Computed values

In1 Pt2 Sc1 Sr1 (I-4m2), neutral Vac_Pt, 25-atom supercell; GGA-PBEsol; electronic density of states near the Fermi level (within about 0.4 eV): 0.680 states/eV per atom